Within PBEsol on HSE06 geometries, the C_Si–Hᵢ center in 3C-SiC (F4̄3m, cubic) (3C polytype, charge 0, spin 1/2, about C3v symmetry, nucleus: C with 3 C at 1.57 Å and 1 H at 1.65 Å, part of the defect and with the most spin) is found to have an isotropic ¹³C hyperfine coupling a of 39.6 MHz, an axial ¹³C hyperfine coupling b (A∥ = a + 2b) of 31.3 MHz and a net spin on the atom (in its Voronoi cell) of 0.269 electrons.

Within r2SCAN on HSE06 geometries, a substitutional vanadium impurity in cubic C (Fd3̄m, cubic) (charge 0, spin 1/2, about D2d symmetry, nucleus: C with 4 C at 1.51 to 1.56 Å, 2.56 Å from the atom with the most spin, mean of 4 alike) (remark: in a test radical the isotropic part was over 25% off the all-electron value) is found to have an isotropic ¹³C hyperfine coupling a of 0.67 MHz and an axial ¹³C hyperfine coupling b (A∥ = a + 2b) of 0.93 MHz.

C on O's site next to Mg on Ga's site in β-Ga2O3 (C2/m) (charge +2, spin 1/2, on the O site with 3 Ga at a mean 1.91 Å and the Ga site with 6 O at a mean 2.00 Å, about C1 symmetry, nucleus: C with 2 O at 1.37 to 1.40 Å and 1 Ga at 2.01 Å, part of the defect and with the most spin) was studied in r2SCAN on HSE06 geometries (remark: in a test radical the isotropic part was over 25% off the all-electron value), where its isotropic ¹³C hyperfine coupling a equals 191 MHz and its axial ¹³C hyperfine coupling b (A∥ = a + 2b) equals 73.2 MHz.

C on O's site next to Si on Hf's site in HfZrO4 (Pc) (polar orthorhombic phase, Hf and Zr in alternate (001) planes, charge +1, spin 1/2, on the O site with 2 Hf and 1 Zr at a mean 2.11 Å, about C1 symmetry, nucleus: C with 1 O at 1.44 Å, 1 Si at 1.85 Å and 1 Zr at 2.45 Å, part of the defect and with the most spin) was studied in DD-PBE0 on HSE06 geometries, where its isotropic ¹³C hyperfine coupling a equals 99.0 MHz, its axial ¹³C hyperfine coupling b (A∥ = a + 2b) equals 69.2 MHz and its net spin on the atom (in its Voronoi cell) equals 0.743 electrons.

C on Al's site next to Zn on Al's site in α-Al2O3 (R-3c) (charge -1, spin 1/2, about C1 symmetry, nucleus: C with 3 O at 1.36 to 1.40 Å, part of the defect and with the most spin) was studied in DD-PBE0 on HSE06 geometries, where its isotropic ¹³C hyperfine coupling a equals 391 MHz, its axial ¹³C hyperfine coupling b (A∥ = a + 2b) equals 80.8 MHz and its net spin on the atom (in its Voronoi cell) equals 0.683 electrons.

Within r2SCAN on HSE06 geometries, the C_O–Naᵢ center in alpha-quartz SiO₂ (charge 0, spin 1/2, about C1 symmetry, nucleus: C with 3 Si at 1.82 to 1.85 Å, part of the defect and with the most spin) (remark: in a test radical the isotropic part was over 25% off the all-electron value) is found to have an isotropic ¹³C hyperfine coupling a of 116 MHz and an axial ¹³C hyperfine coupling b (A∥ = a + 2b) of 69.4 MHz.

The C_O–Nb_Zr center in baddeleyite (ZrO₂) (charge -2, spin 1/2, on the O site with 4 Zr at a mean 2.21 Å, about C1 symmetry, nucleus: C with 1 Nb at 2.02 Å and 3 Zr at 2.15 to 2.21 Å, part of the defect, 2.02 Å from the atom with the most spin) was studied in HSE06, where its isotropic ¹³C hyperfine coupling a equals -14.1 MHz, its axial ¹³C hyperfine coupling b (A∥ = a + 2b) equals 2.67 MHz, its net spin on the atom (in its Voronoi cell) equals -0.001 electrons, its net s spin on the atom (in its PAW sphere) equals -0.002 electrons and its net p spin on the atom (in its PAW sphere) equals -0.013 electrons.

The Be_B–C_N center in cubic BN (F4̄3m, cubic) (charge -1, spin 1/2, about C3v symmetry, nucleus: C with 3 B at 1.55 Å and 1 Be at 1.82 Å, part of the defect and with the most spin) was studied in DD-PBE0 on HSE06 geometries, where its isotropic ¹³C hyperfine coupling a equals 37.6 MHz, its axial ¹³C hyperfine coupling b (A∥ = a + 2b) equals 62.1 MHz and its net spin on the atom (in its Voronoi cell) equals 0.558 electrons.